PBEsol on r²SCAN+rVV10 geometries run on Ruddlesden-Popper phase Sr₄Sn₃O₁₀, stress-free, space group P21/c, the ideal Ruddlesden-Popper cell's axes a ≤ b (remark: not checked against measurements; the Ruddlesden-Popper cell can't hold tilts that may lower it) finished: mean Born dynamical charge of oxygen in the a direction = -2.27 e, bb component of the Born effective charge tensor averaged over O sites = -2.27 e, average Born effective charge of O along the c axis = -2.23 e
PBEsol on r²SCAN+rVV10 geometries run on 16-formula-unit anatase TiO₂ cell containing 1 substitutional In_Ti and 1 interstitial Li_i, lowest arrangement found, stress-free, space group Pm, the ideal anatase cell's axes a ≤ b (remark: not checked against measurements; functionals give different space groups) finished: mean Born dynamical charge of oxygen in the a direction = -3.16 e, bb component of the Born effective charge tensor averaged over O sites = -3.14 e, average Born effective charge of O along the c axis = -2.78 e, mean Born dynamical charge of lithium in the a direction = 0.95 e, bb component of the Born effective charge tensor averaged over Li sites = 0.92 e, average Born effective charge of Li along the c axis = 0.97 e